DFT results

At the transition-state theory on rev-vdW-DF2//r2SCAN+rVV10 level, TiCl4 adsorbed on a full inhibitor layer of acetic acid (bound by AcOH + OH* → C2H3O2* + H2O; 3.4 per nm²), less one molecule per cell, on amorphous SiO2 with 4.1 OH per nm² (1.45 nm² cell, gas at 10 Pa) (remark: not checked against measurements; one patch of a glass that a learned potential made; the slab has a lower form; with estimated vibrations) shows a log10 of the equilibrium fractional coverage by the intact molecule, ignoring reactions (250 °C) of -6.1.
At the transition-state theory on r2SCAN+rVV10 level, tris(dimethylamino)silane adsorbed on bare Ru(0001) surface (1.01 nm² slab cell, gas phase at 10 Pa) shows a log10 of the equilibrium fractional coverage by the intact molecule, ignoring reactions (250 °C) of 0.0.